Computed values

[RPBE] F interstitial at the Σ9 (221)/[1-10] symmetric tilt GB in CsCl-type RuAl, areal solute density 1/0.80 nm⁻² (remark: not checked against measurements): E_seg at the most stable site, relative to a bulk RuAl interstitial site (negative = bound) = -2.52 eV